Computed values

## cadmoselite (cadmium selenide), (10-10) surface, 7.4 Å thick film
HSE06@PBE results
electron affinity: 4.1 eV
experimental value: CdSe (P63mc): electron affinity 4.95 eV (approximate value)

## ScAgBr$_4$ (space group #10), sheet, number of layers: 1
PBE+D3(BJ) results
electron affinity: 4.6 eV

## Pb4CdTe5 (space group I4/m), (110) surface, 21.2 Å film
HSE06 results
electron affinity: 3.8 eV

## beta-LiAsSe$_2$, (010) surface, 10.8 Å thick film
r²SCAN+D3(BJ) results
electron affinity: 4.4 eV

## ordered Mg$_{0.5}$Zn$_{0.5}$O (space group #156), (11-20) surface, 9.9 Å thick film
HSE06@PBE results
electron affinity: 3.5 eV

## ordered Hg$_{0.5}$Cd$_{0.5}$S$_{0.5}$Te$_{0.5}$ (space group #160), (11-20) surface, 8.9 Å thick film
PBE results
electron affinity: 4.3 eV

## Ga$_3$Al$_3$As$_2$PSb$_3$ (space group #157), (10-10) surface, 6.3 Å thick film
PBE results
electron affinity: 4.6 eV

## WSeTe (space group P-3m1), sheet, 3 layers
PBE results
remark: doubtful
electron affinity: 3.4 eV

## H$_2$P$_2$ZrO$_6$ (space group #164), sheet, number of layers: 1
LDA results
electron affinity: 2.4 eV

## MoSTe, sheet
r2SCAN results
remark: doubtful
electron affinity: 5.0 eV

## ordered Sc$_{0.75}$In$_{0.25}$N (space group #166), (11-20) surface, 6.4 Å thick film
PBEsol results
electron affinity: 3.1 eV

## InBNP (space group #156), (11-20) surface, 10.1 Å thick film
PW91 results
electron affinity: 4.2 eV

## ZrSnS$_4$ (space group #74), (110) surface, 10.2 Å thick film
PBEsol results
electron affinity: 5.0 eV

## PdSeS (space group #29), (100) surface, 8.5 Å thick film
PBEsol results
electron affinity: 5.1 eV

## rhombohedral bismuth selenide, sheet, thickness of 2 layers
r²SCAN+D3(BJ) results
electron affinity: 5.0 eV

## ordered InSe$_{0.5}$S$_{0.5}$ (space group #160), sheet, thickness of 2 layers
r²SCAN+rVV10 results
remark: doubtful
electron affinity: 4.4 eV

## ordered AlSe$_{0.5}$S$_{0.5}$ (space group #160), sheet, thickness of 2 layers
r²SCAN+D3(BJ) results
electron affinity: 4.0 eV

## ordered In$_{0.25}$Ga$_{0.75}$Se (space group #8), sheet, thickness of 2 layers
PBE+D3(BJ) results
remark: doubtful
electron affinity: 4.3 eV

## thallium arsenic selenide (Tl$_3$AsSe$_3$) (space group #160), (11-20) surface, 14.6 Å thick film
HSE06@PBE results
electron affinity: 3.6 eV

## Mg5Zn2O7 (space group C2/m), (100) surface, 9.4 Å film
PBE results
electron affinity: 2.6 eV

## ordered SnS$_{1.25}$Se$_{0.75}$, sheet
PBE results
remark: doubtful
electron affinity: 5.3 eV

## lithium niobate (LiNbO$_3$) (space group #15), (001) surface, 14.7 Å thick film
PBEsol results
electron affinity: 3.5 eV
experimental value: LiNbO3 (R3c): electron affinity 1.5 eV

## KGaF4 (space group I-4m2), (100) surface, 3.7 Å film
LDA results
electron affinity: 3.9 eV

## corundum-type gallium oxide, (0001) surface, 9.1 Å thick film
revPBE results
electron affinity: 4.0 eV
experimental value: Ga2O3 (β): electron affinity 4 eV (bulk)

## chalcopyrite copper gallium diselenide (space group #122), (110) surface, 10.0 Å thick film
r²SCAN+D3(BJ) results
electron affinity: 3.9 eV
experimental value: CuGaSe2 (I-42d): electron affinity 4 eV

## zinc-blende gallium arsenide, (110) surface, 10.0 Å thick film
revTPSS results
electron affinity: 4.2 eV
experimental value: electron affinity 4.07 eV (single crystal, (110) face, photoelectric threshold minus gap)

## ordered Cd$_{0.5}$Zn$_{0.5}$O, (11-20) film, ≈8-Å-thick layer with the outermost Cd substituted by Sn, indices in the ordered crystal's lattice basis
HSE06@PBE results
electron affinity: 4.0 eV

## ZrSiN$_2$F$_2$ (space group #43), (010) surface, 7.4 Å thick film
PBEsol results
electron affinity: 3.2 eV

## Bi3SbTe6 (space group Cm), sheet, 2 layers
PBE+D3(BJ) results
remark: doubtful
electron affinity: 4.4 eV

## rutile-type zirconia, (001) surface, 8.1 Å thick film
PBEsol results
electron affinity: 2.2 eV
experimental value: ZrO2 (phase not stated): electron affinity 2.07 eV

## W$_2$MoS$_5$Se, Br-on-S substitution (BrS) (site 4 of 5) in a sheet, substituted fraction x = 1/15
PBE results
remark: doubtful
electron affinity: 4.4 eV

## InGa$_2$Al$_3$As$_6$ (space group #8), (010) surface, 6.1 Å thick film
HSE06@PBE results
electron affinity: 4.7 eV